DFT results

When InGaO3 (space group R3c) is calculated with rSCAN (remark: doubtful: it includes the strain energy of another functional's geometry), the mixing energy relative to In2O3 and Ga2O3 in the R-3c structure is 21.17 meV per atom.